DFT results

PBEsol run on triclinic ZnInGaSe3Te [#1], P1 order with 50% unlike pairs finished: energy measured from that of the P1 ordering with an unlike-pair fraction of 100% = 10.65 meV/atom